Calculated properties

Within DFT (r2SCAN), zinc at the Σ17 (530)[001] symmetric tilt boundary of bcc Mo (substituting for Mo 1.9 Å from the boundary plane, one solute atom per 0.87 nm²) (remark: this method missed its lab check) is found to have a segregation energy from a substitutional site in bulk Mo (negative if bound) of -0.31 eV.